First-principles data

cubic Ti3PbC in #221; DFT (LDA); computed VBM–CBM gap: 0.00 eV
cubic Zn4B6O12Se in #217; DFT (r2SCAN); net magnetization: 0.00 μ_B/atom